DFT results

When 2H-MoTe2 (sheared by +4.5% between the [1-100] and [0001] axes) is calculated with rVV10, the strain energy per atom is 2.627 meV atom⁻¹ and the τ is 0.657 GPa. When tetragonal Y2SiTe (I4_1/amd, no. 141) is calculated with LAK, the density of states within about 0.2 eV of the Fermi energy is 0.105 states/eV per atom.